With r2SCAN meta-GGA, we obtain for 57Fe Mössbauer spectroscopy of FeCoP2 (Pmn2_1) a Fe isomer shift relative to α-Fe of 0.22 mm/s, a ΔEQ(Fe) of 0.32 mm/s, an electric field gradient Vzz at Fe of 1.70 ×10²¹ V/m² and an asymmetry parameter of the electric field gradient at Fe of 0.89.
Calculations on CaYPd2 (P4/mmm) with r2SCAN meta-GGA yield a Fermi-level density of states of 0.46 per eV per atom.